Simulation summary

harmonic transition-state theory on r²SCAN+rVV10//rev-vdW-DF2 run on elementary step CH3OH* → CH3O* + H* on the Ru/Si-terminated (110) surface of RuSi in the CsCl structure type (remark: the same calculation in rev-vdW-DF2 missed its lab check on barriers) finished: log10 of the forward rate constant in s⁻¹ at 200 °C = 5.3, log10 of the forward rate constant in s⁻¹ at 300 °C = 6.5, log10 of the forward rate constant in s⁻¹ at 400 °C = 7.5, log10 of the reverse rate constant in s⁻¹ at 300 °C, per site at unit coverages = 4.1, base-10 logarithm of the reactive sticking coefficient at 300 °C = -3.8
harmonic transition-state theory on r²SCAN+rVV10//rev-vdW-DF2 run on *CH2CHC(O)CCHC → *CHCHC(O)CCHC + *H over Mo(110) (remark: the same calculation in rev-vdW-DF2 missed its lab check on barriers) finished: log10 of the forward rate constant in s⁻¹ at 200 °C = 9.0, log10 of the forward rate constant in s⁻¹ at 300 °C = 9.7, log10 of the forward rate constant in s⁻¹ at 400 °C = 10.3, log10 of the reverse rate constant in s⁻¹ at 300 °C, per site at unit coverages = 3.4